Calculated properties

Formula; Symmetry; Theory; Lattice constant a [Å]; Lattice constant c [Å]
NiCu₂Al; I4/mmm, no. 139; r²SCAN; 3.516; 7.537